Simulation summary

With HSE06, we obtain for a Zn-for-Sn substitution in U-Ru-Sn compound U₂Ru₂Sn in P4/mbm, tetragonal (sublattice concentration 1/6) a near-Fermi-level density of states (DOS, window half-width ≈ 0.4 eV) of 0.726 states/eV per atom.
Calculations on Zn substituting for In in In2Bi2Te5 in P-3m1 (1 in 8) with rVV10 (remark: doubtful) yield a near-Fermi-level density of states (DOS, window half-width ≈ 0.4 eV) of 0.379 states/eV per atom.
With PET-OMat-S (machine-learned potential), we obtain for W substituting for Hf (site 2 of 4) in Hf7TiC8 in R-3m (1 in 21) an energy of substitution of 1.65 eV.
Calculations on a Br-for-Te substitution (site 2 of 2) in In₄SbTe₃ in I4/mmm, tetragonal (sublattice concentration 1/12) with r2SCAN yield an energy of substitution of -0.51 eV.
When bulk AlAs (zincblende, F-43m) is measured, the smallest direct gap is 3.14 eV (300 K, transmission). With HSE06@PBE, we obtain for the (112̄0) face of wurtzite AlAs in P6₃mc, hexagonal (18.0 Å thick film) a computed direct band gap of 2.333 eV.
With AM05, we obtain for a neutral Cr vacancy (14-fold site) in V2Cr3 in I4/mmm (25-atom cell, V-rich) (remark: doubtful: it includes the strain energy of another functional's geometry) a ΔEf of 3.50 eV.
Calculations on C₂CuGa₃La₂Os₄ in I4mm, tetragonal with PBEsol (remark: doubtful: the cell and its end members may not have kept one structure) yield a mixing energy relative to LaOs₂Ga₂C and LaOs₂Cu₂C in the P4/mmm structure of -53.50 meV atom⁻¹.
With v2-sregTM, we obtain for the (101) face of La-Y-Al compound LaY₄Al₅ in P4/mmm, tetragonal (10.6 Å thick film) a work function Φ of 3.50 eV.
Calculations on a 2D slab of Mo₂S₂SeTe in C2/m, monoclinic (2-layer slab) with HSE06+D3 yield a mean nearest-neighbor separation of 2.451 Å, an out-of-plane distance between the outermost atoms of 10.44 Å and an average spacing between adjacent layers of 6.960 Å.
With r2SCAN, we obtain for a Bi-for-P substitution in palladium tungsten phosphide PdWP₂ in P6₃/mmc, hexagonal (sublattice concentration 1/16) a near-Fermi-level density of states (DOS, window half-width ≈ 0.4 eV) of 0.297 states/eV per atom.
Calculations on the (112̄0) face of mercury phosphide HgP₂ in Cm, monoclinic (8.3 Å thick film) with r²SCAN+SOC yield a computed band gap of 0.00 eV.
With PBEsol, we obtain for the (0001) face of Ni-Fe compound Ni₃Fe in P6₃/mmc, hexagonal (6.0 Å thick film) a magnetic moment of 1.17 Bohr magnetons per atom.
Calculations on the cesium potassium lithium antimonide CsKLiSb in P2₁/m, monoclinic with r2SCAN yield an effective mass of electrons of 0.23 mₑ.
Calculations on a Ni-for-Pd substitution (next to 3 Ag, 6 Pd and 5 Sc) in Sc-Pd-Ag compound Sc₃Pd₄Ag in R3̄m, rhombohedral (sublattice concentration 1/16) with r2SCAN yield a cell length a of 4.602 Å, a c-axis lattice parameter of 22.36 Å, a doped-site bond distance d_avg, averaged over the 14 nearest neighbours of 2.979 Å and a ΔV_atom/V_atom of -0.825 %.
Calculations on the (110) face of Heusler Fe₂SiTi (6.0 Å thick film) with r2SCAN (remark: doubtful) yield an E_surf of 3.02 J/m^2.
Calculations on an In-for-Pb substitution (next to 3 Se) in CdPbSeTe in P1, triclinic (sublattice concentration 1/9) with rVV10 yield a cell length a of 4.474 Å, a b lattice parameter of 9.929 Å, a c-axis lattice parameter of 10.09 Å, a doped-site bond distance d_avg, averaged over the 3 nearest neighbours of 2.806 Å and a ΔV_atom/V_atom of -0.777 %.